| Crystal | Symmetry | System | Theory | Remark | Result |
|---|---|---|---|---|---|
| HfO2:Ho (18.8 cat%) in the monoclinic P21/c phase with compensating V_O on 4.69% of sites | - | zero stress, one Hf26Ho6O61 special quasirandom structure (SQS) | r2SCAN+rVV10 | - | density 9.719 g/cm³; effective polar phonon frequency 334 cm-1 |
| an O vacancy near the interface of amorphous Al2O3 on SnO(001) | - | 1.7 Å into the amorphous Al2O3 from interface 1, total charge +1, reaction: H in the O vacancy → the vacancy + H on a nearby anion | HISS + transition-state theory with a kT/h prefactor | one path at one site in one model; the products have a lower arrangement; not checked against measurements | log10 of the zero-point-corrected reverse rate per second (at 125 °C) 7.5; log10 of the zero-point-corrected reverse rate per second (at 400 °C) 9.9 |
| 4H-carborundum | - | pair made of a scandium atom occupying a silicon lattice site and interstitial oxygen, 4H polytype, charge +1, spin 1, on the quasi-cubic site of Si, about C1 symmetry, nucleus: Sc with 1 O at 2.03 Å and 5 C at 2.08 to 2.63 Å, part of the defect, 2.48 Å from the atom with the most spin | PBEsol on HSE06 geometries | transition-metal guests' couplings missed their lab check; the ground state is unsure; the orbital term is left out, and may be large | isotropic ⁴⁵Sc hyperfine coupling a -15.0 MHz; axial ⁴⁵Sc hyperfine coupling b (A∥ = a + 2b) 12.6 MHz |
| HCOOH on the bare (111) surface of bixbyite In2O3 | - | coverage 0.56 per nm², reacted: split into CHO2 (on In) and H (on O), 1 O-H bond opened | HSE06-D3//r2SCAN+rVV10 | other products may be lower | reactive adsorption energy from the gas (negative if exothermic) -2.65 eV |
| the reaction Ru(CH2CHCHCH2)(CO)3* + O* → Ru(CO)3* + CH2CHCHCH2O* on Ru(0001) precovered with 10.1 O per nm² | - | 1.59 nm² cell | harmonic transition-state theory on RPBE//rev-vdW-DF2 | a ligand is bound by another atom than usual; the barrier may be too low, as DFT didn't follow the whole path; a lower path may have been missed; only an estimate, as no saddle converged; may be too fast, as any rise to the separated fragments isn't counted | log10 of the forward rate constant in s⁻¹ (200 °C, per site at unit coverages) -2.1; log10 of the forward rate constant in s⁻¹ (300 °C, per site at unit coverages) 1.0; log10 of the forward rate constant in s⁻¹ (400 °C, per site at unit coverages) 3.2 |
| Si2N2O (disilicon dinitride oxide) | Cmc21 | sinoite structure, axes c < b < a, shear on (100) along [001], other stresses relaxed | RPBE | the same calculation in r2SCAN missed its lab check | ideal shear strength (first peak of the true stress) 17.7 GPa |
| polar o-ZrO2 co-doped on the cation sublattice with Y (6.25%) and V (6.25%) | - | zero stress, one Zr28Y2V2O64 special quasirandom structure (SQS) | DFT-r2SCAN | not checked against measurements | computed band gap (counting any defect levels) 2.32 eV |
| amorphous In-Zn-O with In:Zn = 2:1 | - | In atom (bonded to 6 O; to 5 O without the defect; 2.61 Å from the defect) at an O vacancy holding two H (charge 0; as two H on metals; the missing O was bonded to 4 In; nearest metals In at 1.7 Å, In at 2.4 Å, In at 2.4 Å, In at 2.8 Å and Zn at 3.7 Å) | LAK on r2SCAN geometries | such values missed their lab check, which had only other elements; a learned potential made the glass; includes a lasting rearrangement of the glass | quadrupole coupling C_Q of ¹¹⁵In 359 MHz |
| ordered Mg0.75Cd0.25Te | P-43m | interstitial molybdenum, ordered alloy, chemical potentials referenced to the elemental phases | DFT-HSE06 | a lower state may be missing; a hybrid suits this metal reservoir poorly; not checked against measurements | formation energy with Fermi level in mid gap 3.23 eV; most stable charge with Fermi level in mid gap 1 e; formation energy with Fermi level at valence band top (charge +3) 0.61 eV; formation energy with Fermi level at valence band top (charge +2) 0.96 eV; formation energy with Fermi level at valence band top (charge +1) 1.85 eV; formation energy with Fermi level at valence band top (charge 0) 4.05 eV |
| InN (indium(III) nitride) | P63mc | hexagonal wurtzite, shear plane (10-10), shear direction [-12-10], cell otherwise free to deform | DFT-r2SCAN | - | distance between the In-N neighbours that the load stretches most (at 0% shear strain) 2.161 Å; distance between the In-N neighbours that the load stretches most (at 1.4% shear strain) 2.163 Å; distance between the In-N neighbours that the load stretches most (at 3.5% shear strain) 2.165 Å; distance between the In-N neighbours that the load stretches most (at 7% shear strain) 2.168 Å; distance between the In-N neighbours that the load stretches most (at 10.5% shear strain) 2.173 Å; distance between the In-N neighbours that the load stretches most (at 14% shear strain) 2.178 Å |
| pre-reaction complex of the gas-phase insertion NiCl2 + SiF2 → Ni(SiClF2)Cl | - | triplet spin state | PW6B95-D3(BJ)//ωB97X-D3(BJ) | not checked against measurements | enthalpy at 298 K relative to the separated reactants -69.2 kJ/mol |
| HfC (hafnium monocarbide) | Fm-3m | vacancy-mediated migration of zirconium, substitutional on the Hf site, paired with a Hf vacancy, chemical potentials limited by the elemental phases or spontaneous vacancy formation, competing compounds neglected | PBEsol on r2SCAN geometries | the same calculation in r2SCAN missed its lab check; a lower path may be missing; diffusion in real samples may be far faster | activation energy of diffusion with equilibrium vacancies (Hf-rich) 13.04 eV; activation energy of diffusion with equilibrium vacancies (C-rich) 11.82 eV |